| crystal | space group | system | functional | remark | conduction-band effective mass [m0] |
|---|---|---|---|---|---|
| Sb4S3Se3 | P2/m, monoclinic | atomically thin sheet, thickness 1 layer | LDA | - | 0.14 |
| Mo2WSe3Te3 | Cm, monoclinic | - | PBE+D3(BJ) | doubtful | 0.52 |
| Cd2Hg2Mg3ZnSe8 | Cm | - | r2SCAN | - | 0.12 |
| hafnium titanium zirconium oxide (HfTiZr2O8) | P-42m, tetragonal | - | vdW-DF-cx | doubtful | 2.16 |
| Cd3InGaGeO8 | Cm, monoclinic | - | r2SCAN | - | 0.21 |
| antifluorite Rb2O | Fm-3m | - | PBEsol | - | 0.34 |
| In2Al8P5Sb4As | Cm, monoclinic | - | PBEsol | - | 0.36 |
| 2H-SnS2 | P-3m1, trigonal | atomically thin sheet, 3L | PBE+D3(BJ) | - | 0.39 |
| tungsten molybdenum selenide (WMoSe4) | Pmma, orthorhombic | - | LDA | doubtful | 0.66 |
| H5As2PO10 | P-1 | - | r2SCAN+D3(BJ) | - | 0.56 |
| BiSi2TaO8 | I-4m2, tetragonal | - | LDA | - | 1.18 |
| indium aluminum oxide (In3AlO6) | Cm, monoclinic | - | LDA | - | 0.22 |
| BN | P-6m2 | sheet, 5 layers | rev-vdW-DF2 | - | 0.54 |
| MoSSe | P63mc, hexagonal | atomically thin sheet, 3L | r2SCAN+rVV10 | doubtful | 0.67 |
| SnGeS4 | P2/m, monoclinic | - | PBE+D3 | doubtful | 0.51 |
| K4Na4Si3GeAs8 | C2, monoclinic | - | PBE | doubtful | 0.92 |
| WSSe | P-3m1, trigonal | atomically thin sheet, 2L | rev-vdW-DF2 | - | 0.59 |
| As4S3Se3 | Cm, monoclinic | - | PBE+D3(BJ) | - | 0.17 |
| Mg4TeSe3 | P-43m, cubic | - | PBE | - | 0.21 |
| Zr3Si3N8 | R3, rhombohedral | - | PBE | - | 1.08 |
| cadmium magnesium zinc telluride (Cd4Mg3ZnTe8) | I-4m2, tetragonal | - | r2SCAN | - | 0.14 |
| MgZnGe2O6 | Cm, monoclinic | - | PBE | - | 0.23 |
| Cs4Ga3BSe12 | P1, triclinic | - | mBJ | - | 1.55 |
| HfPtS2Se2 | Pm | sheet, 1 layer | optB88-vdW | - | 0.41 |
| hafnium zirconium titanium oxide (Hf2ZrTiO8) | C222, orthorhombic | - | r2SCAN | - | 0.97 |
| LiO4I | I41/a, tetragonal | atomically thin sheet, thickness 1 layer | PBE+D3(BJ) | - | 1.07 |
| ZnGeSn2O6 | R3, rhombohedral | - | r2SCAN | - | 1.10 |
| yttrium aluminum oxide (YAlO3) | R-3c, rhombohedral | - | PBE | - | 1.13 |
| CsK3Se2S4 | Cm | - | PBEsol | - | 0.60 |
| MgZnCl4 | C2/m | - | PBE+D3(BJ) | - | 0.47 |
| WMoSSe3 | Cm | sheet, 2 layers | PBE+D3(BJ) | doubtful | 0.59 |
| 3R-MoS2 | R3m | sheet, 3 layers | PBEsol | - | 0.44 |